Calculated properties

HfB2 (space group P6/mmm), Zn migration by the interstitial mechanism | optB86b-vdW on r²SCAN geometries (remark: not checked against measurements) | energy of the true interstitial relative to the lowest-energy configuration, in which it occupies a host site 3.22 eV